Crystal & Symmetry & Case & Method & Remark & Energy relative to the P-4m2 order [meV/atom] \\
\hline
NiSiP2 & R3m & - & WC & doubtful: it includes the strain energy of another functional's geometry & 30.70 \\
Tl2SbBi & R3m & - & PET-OMat-S (machine-learned potential) & - & 1.223 \\
Ir3NiSi2 & Fmmm & - & vdW-DF-cx & doubtful: it includes the strain energy of another functional's geometry & 12.82 \\
copper thiogallate & F-43m & - & BEEF-vdW & doubtful: it includes the strain energy of another functional's geometry & 91.76 \\
VNi2Si3 & Ibam & - & LDA & doubtful: it includes the strain energy of another functional's geometry & 80.65 \\
Rb2CaMgSb2 & Ima2 & - & N12 & doubtful: it includes the strain energy of another functional's geometry & 9.303 \\
Ti2CrCoPt2Al2 & Pmmm & - & PET-OMat-S (machine-learned potential) & - & 46.18 \\
ordered Hg0.5Cd0.5Se0.5Te0.5 & Pmm2 & Pmm2-type order, 67% pairs of dissimilar atoms & LDA & doubtful: it includes the strain energy of another functional's geometry & 3.280 \\
Ga4NPAs2 & C2 & - & PET-OMAD-S (machine-learned potential) & - & -3.635 \\